| Formula | System | Functional | Remark | Kinetic energy of the transmitted Ar [eV] | Share of its energy that the transmitted Ar keeps [%] |
|---|---|---|---|---|---|
| WSe2 (monolayer) | one impact of a neutral 35 eV Ar atom, incident along the normal, aimed at a point 0.1 Å from the middle of the widest gap between the top atoms, on a line that passes 1.81 Å from Se at the top and 1.94 Å from Se at the top, slab at 0 K | PBEsol molecular dynamics | not checked against measurements; one trajectory, not a mean | 4.84 | 13.8 |